{"formula": "Mg2MnSbO6", "sg": "P2_1/m, no. 11", "xc": "r2SCAN+U", "maximum spin moment within an atomic sphere [Bohr magnetons]": 3.36, "stabilization energy of the best altermagnetic state over the best competing magnetic state [meV per magnetic atom]": -9.4}
{"formula": "Ca2AsP", "sg": "P-6m2, no. 187", "xc": "r2SCAN+rVV10", "main component V_zz of the EFG tensor at As [×10²¹ V/m²]": 34.3, "quadrupole asymmetry parameter for arsenic": 0.00, "size of the As NMR quadrupolar coupling C_Q [MHz]": 258, "highest NQR transition frequency for As [MHz]": 129, "main component V_zz of the EFG tensor at P [×10²¹ V/m²]": 13.0, "quadrupole asymmetry parameter for phosphorus": 0.00}
{"formula": "CaEu2Ag3Pb3", "sg": "P-6m2", "xc": "r2SCAN", "net spin moment [μ_B/atom]": 0.00}
{"formula": "LaNi3", "sg": "R-3m, no. 166", "xc": "r2SCAN", "log-log slope of magnetic moment versus volume": 12.3, "bulk modulus B [GPa]": 120}
{"formula": "Zr2SnSb3", "sg": "P-4m2", "xc": "r2SCAN", "ε″ (interband, 0.5 eV)": 26, "ε″ (interband, 0.75 eV)": 22, "ε″ (interband, 1 eV)": 21, "ε″ (interband, 1.25 eV)": 15, "ε″ (interband, 1.5 eV)": 16, "ε″ (interband, 2 eV)": 22}
{"formula": "Zr2CoNiIr2Al2", "sg": "P-4m2", "xc": "r2SCAN", "log-log slope of magnetic moment versus volume": 1.00, "bulk modulus B [GPa]": 189}
{"formula": "Ba5InGe2", "sg": "I4/mcm, no. 140", "xc": "r2SCAN", "log-log slope of magnetic moment versus volume": 0.88, "bulk modulus B [GPa]": 22.7}
{"formula": "RbBaRhF6", "sg": "F-43m, no. 216", "xc": "r2SCAN", "n-type DOS effective mass [m0]": 4.7, "N_c at 300 K [cm⁻³]": 2.5e+20, "gap to the next-higher conduction band [eV]": 0.32, "hole effective mass [m0]": 10, "m_dh* [m0]": 30, "effective density of states at the valence band edge at 300 K [cm⁻³]": 4.1e+21}
{"formula": "ZnInSnSe4", "sg": "Imma, no. 74", "xc": "r2SCAN+rVV10", "⟨q_Bader⟩(Zn) [e]": 0.84, "⟨q_Bader⟩(In) [e]": 1.26, "⟨q_Bader⟩(Sn) [e]": 1.16, "⟨q_Bader⟩(Se) [e]": -0.82}
{"formula": "Tl2PbIn2Br6", "sg": "C2/m, no. 12", "xc": "r2SCAN+rVV10", "average electron effective mass [m0]": 0.36}
{"formula": "Na2AmCl6", "sg": "P4_2/mnm, no. 136", "xc": "r2SCAN+rVV10", "nearest-neighbour bond length d(Am–Cl) [angstrom]": 2.59, "nearest-neighbour bond length d(Na–Cl) [angstrom]": 2.74}
{"formula": "Rb2CaMnCl6", "sg": "Fm-3m, no. 225", "xc": "r2SCAN+U+rVV10", "nearest-neighbour bond length d(Mn–Cl) [angstrom]": 2.51, "nearest-neighbour bond length d(Ca–Cl) [angstrom]": 2.67, "nearest-neighbour bond length d(Rb–Cl) [angstrom]": 3.66}
{"formula": "Fe2RuGa", "sg": "F-43m, no. 216", "xc": "r2SCAN", "Fermi-level DOS projected onto Fe 3d orbitals (per eV per Fe atom)": 0.70, "Fermi-level DOS projected onto Ru 4d orbitals (per eV per Ru atom)": 0.57, "Fermi-level DOS projected onto Ga 4s orbitals (per eV per Ga atom)": 0.017, "Fermi-level DOS projected onto Ga 4p orbitals (per eV per Ga atom)": 0.13}
{"formula": "Sr2MgPd2", "sg": "C2/m, no. 12", "xc": "r2SCAN", "free-carrier plasma energy without interband screening [eV]": 3.17, "unscreened plasma energy (minimum over polarisation directions) [eV]": 2.93, "energy of the lowest plasmon mode [eV]": 6.58, "Q_LSP (−ε′/ε″) at 633 nm": 0.56, "percentage of solar radiation absorbed by an opaque slab [%]": 40, "T_vis of a 10 nm film [%]": 42}
{"formula": "BiCu2VO6", "sg": "P-1, no. 2", "xc": "r2SCAN", "calculated E_g (direct) [eV]": 1.35, "calculated fundamental gap including spin–orbit effects [eV]": 1.16}
{"formula": "La3FeSb", "sg": "Pm-3m, no. 221", "xc": "r2SCAN+rVV10", "ε″ (interband, 0.5 eV)": 36, "ε″ (interband, 0.75 eV)": 18, "ε″ (interband, 1 eV)": 14, "ε″ (interband, 1.25 eV)": 16, "ε″ (interband, 1.5 eV)": 15, "ε″ (interband, 2 eV)": 19}